Computed values

K4InBr5 in I4/m, (001) surface, 13.1 Å film by r²SCAN+D4 -> calculated band-gap energy 3.91 eV
Sc6RuCo in I4/mmm by DFT-HSE06 (remark: doubtful: it includes the strain energy of another functional's geometry) -> ΔHf -0.32 eV/atom
trigonal Rh₂Pt₇ in P3̄1m, no. 162, Ni_{Pt} (next to 6 Pt and 6 Rh), site fraction 1/21 by DFT-PBEsol -> near-EF spin polarization -2.74 %, largest atomic spin magnetic moment 0.682 Bohr magnetons
triclinic Hg₁₀SSeTe₈ in P1, no. 1, Bi_{Te} (site 7 of 8), site fraction 1/16 by DFT-HSE06 -> calculated ε(lowest unoccupied) − ε(highest occupied) 0.000 eV